Calculated properties

| Compound | Space group | Theory | Result |
|---|---|---|---|
| Ag3SeS | C2/m, No. 12 | DFT-r2SCAN | reflectance (450 nm) 23 %; reflectance (550 nm) 22 %; reflectance (633 nm) 31 %; reflectance (650 nm) 31 % |
| C15H13ClN2O2S | P-1, No. 2 | r2SCAN+rVV10 | energy above hull 250 meV/atom; cohesive energy 5.01 eV/atom; density 1.55 g/cm³ |
| Mn3Pt7 | C2/m | DFT-r2SCAN | mean Bader charge (Mn) 1.07 e; mean Bader charge (Pt) -0.46 e |
| Ba2Mn2P2N | C2/m, No. 12 | DFT-r2SCAN | largest spin moment within a sphere 2.99 μB |
| Ba7CuFe6F34 | C2/m, No. 12 | r2SCAN+U | other spins edge below the valence band top 0.53 eV; other spins edge above the conduction band bottom 0.25 eV |
| BaZn2Sn2 | I4/mmm | DFT-r2SCAN | interband ε2 (3 eV) 17; interband ε2 (5 eV) 5.6 |
| Cs2CeSnSe4 | P2/m, No. 10 | r2SCAN with spin–orbit coupling | r2SCAN gap with the coupling 0.14 eV |
| Cr2Pd4Au3 | C2/m | DFT-r2SCAN | volume 15.7 Å³/atom |
| C22H12MnO8 | P-1, No. 2 | r2SCAN+rVV10 | elastic constant (C45) -14.9 GPa; elastic constant (C46) 20.3 GPa; elastic constant (C56) -7.3 GPa |
| CuP2Se | Pbca, No. 61 | r2SCAN with spin–orbit coupling | valence spin splitting 0.00 meV; valence spin splitting coefficient α 0.00 eV Å; conduction spin splitting 0.00 meV; conduction spin splitting coefficient α 0.00 eV Å |
| V3As2 | P4/m | DFT-r2SCAN | reflectance (450 nm) 46 %; reflectance (550 nm) 47 %; reflectance (633 nm) 49 %; reflectance (650 nm) 49 % |
| SrPdPtSi2 | I-4m2, No. 119 | DFT-r2SCAN | mean Bader basin volume (Sr) 17.1 Å³; mean Bader basin volume (Pd) 19.7 Å³; mean Bader basin volume (Pt) 23.7 Å³; mean Bader basin volume (Si) 16.1 Å³ |
| NaTlCd2Cl6 | C2/c, No. 15 | r2SCAN+rVV10 | electrons per atom (filled shells, Tl 6s) 1.9; band centre from the valence band top (filled shells, Tl 6s) -2.70 eV; electrons per atom (filled shells, Tl 6p) 0.8; electrons per atom (filled shells, Cd 4d) 10; band centre from the valence band top (filled shells, Cd 4d) -6.83 eV; electrons per atom (filled shells, Cl 3p) 5.7 |
| Li2CePuCl8 | P2/m, No. 10 | r2SCAN+U shifted to the HSE06 gap | refractive index at 589 nm (at 42° from a) 1.66; refractive index at 589 nm (along b) 1.72; refractive index at 589 nm (at 43° from c) 1.73 |
| PdAg4Au2 | Cmmm, No. 65 | DFT-r2SCAN | interband ε2 (0.5 eV) 31; interband ε2 (0.75 eV) 28; interband ε2 (1 eV) 30; interband ε2 (1.25 eV) 16; interband ε2 (1.5 eV) 11; interband ε2 (2 eV) 8.3 |
| Ba3Dy2O5Cl2 | I4/mmm | DFT-r2SCAN | elastic constant (C11) 138 GPa; elastic constant (C12) 75.4 GPa; elastic constant (C13) 37.7 GPa; elastic constant (C33) 101 GPa; elastic constant (C44) 25.0 GPa; elastic constant (C66) 58.6 GPa |
| TaZn3Ga3 | R-3m, No. 166 | DFT-r2SCAN | resistivity times mean free path along worst axis 20.0 ×10⁻¹⁶ Ω m² |
| Y2NiCu | Amm2, No. 38 | DFT-r2SCAN | calculated band gap 0.00 eV |
| Rb2HgNp2Se6 | C2/m, No. 12 | r2SCAN+rVV10 | volume 33.8 Å³/atom |
| Sc2Pd3Ga | P-3m1, No. 164 | DFT-r2SCAN | states at the Fermi level 0.54 per eV per atom |
| orthorhombic Li3FeF6 | - | r2SCAN+U | formation energy -2.97 eV/atom |
| RhPt12Cu3 | P4/mmm, No. 123 | DFT-r2SCAN | states at the Fermi level per eV per atom of its element (Rh 4d) 1.47; states at the Fermi level per eV per atom of its element (Pt 5d) 0.90; states at the Fermi level per eV per atom of its element (Cu 3d) 0.29 |
| Rh3Sb | I4/mmm, No. 139 | DFT-r2SCAN | magnetic moment 0.39 μB/atom |
| Y2VO5 | P212121, No. 19 | DFT-HSE06 | calculated band gap 2.72 eV |